crystal	space group	case	theory	remark	relative enthalpy ΔH (vs. WC-type) [meV/atom]
WN	P63mc	at 8 GPa	SevenNet-0 (machine-learned potential)	-	60.32
cubic WP	F-43m, no. 216	external pressure of 10 GPa	WC	doubtful: it includes the strain energy of another functional's geometry	1399